{"compound": "BaCaIrZn6", "space_group": "P3m1", "method": "HSE06", "remark": "doubtful: the cell and its end members may not have kept one structure", "mixing energy relative to Ca2IrZn6 and Ba2IrZn6 in the P-3m1 structure [meV atom⁻¹]": 39.89}